Task: estimate the PBEsol ΔSCF on r²SCAN geometries result for the complex formed by a vacancy on the phosphorus sublattice and a zinc atom occupying a gallium lattice site (VP–ZnGa) in gallium phosphide (GaP) (charge +2, atom: Zn with 3 P at 2.29 Å, part of the defect) (remark: such values missed their lab check, which had only other elements; one k-point can split like atoms by about 0.3 eV).
Answer: Zn 2p core-level binding energy shift relative to substitutional Zn on the Ga site in charge state -1 1.34 eV

Task: estimate the HSE06 ΔSCF on r²SCAN geometries result for a Zn atom (with a share of the trapped electrons; neighbours O at 1.96, 2.02 and 2.10 Å; nearest metal Zn at 2.48 Å; 1.66 Å from the defect) at an O vacancy with one H 2.6 Å away (charge -1; as H on metal; the missing O was bonded to 1 Ga and 3 Zn; the metals nearest to the vacant site are Ga at 1.5 Å, Zn at 1.7 Å, Zn at 1.8 Å, Zn at 3.0 Å and Ga at 3.3 Å) in amorphous In-Ga-Zn oxide (In:Ga:Zn = 1:3:2) (remark: not checked against measurements; a learned potential made the glass; metals trap two of the electrons, and in HSE06 such forms are almost never as stable as charge +1; without the cell's charged background, about 0.2 eV higher per unit of positive charge).
Answer: Zn 2p XPS binding energy shift vs. the mean over Zn atoms in the defect-free film -0.01 eV

Q: What does LAK ΔSCF on r²SCAN geometries give for a Zn atom (neighbours O at 1.93, 2.04, 2.13 and 2.45 Å; H at 1.68 Å; nearest metal Ga at 2.86 Å; 1.68 Å from the defect) at interstitial H (charge -1; as H on metal; nearest metals Zn at 1.7 Å, Ga at 1.8 Å, Zn at 3.1 Å, Zn at 3.2 Å and Ga at 3.2 Å) in gallium zinc oxide (amorphous, 1 Ga per 1 Zn) (remark: not checked against measurements; a learned potential made the glass; usually not the lowest form at this charge; without the cell's charged background, about 0.2 eV higher per unit of positive charge)?
A: The Zn 2p XPS binding energy shift vs. the mean over Zn atoms in the defect-free film is -0.51 eV.

Q: What does LAK ΔSCF on r²SCAN geometries give for a Zn atom (neighbours O at 1.96, 1.98, 2.07 and 2.24 Å; H at 1.68 Å; nearest metal Zn at 2.74 Å; 1.68 Å from the defect) at two interstitial H from a split H2 (charge 0; as one H on metal and a hydroxyl; the metals nearest to either H are Zn at 1.7 Å, Zn at 1.8 Å, Ga at 2.3 Å, Zn at 2.5 Å and In at 2.7 Å) in amorphous phase of In-Ga-Zn-O with 1:3:6 cation stoichiometry (remark: not checked against measurements; a learned potential made the glass)?
A: The Zn 2p XPS binding energy shift vs. the mean over Zn atoms in the defect-free film is -0.08 eV.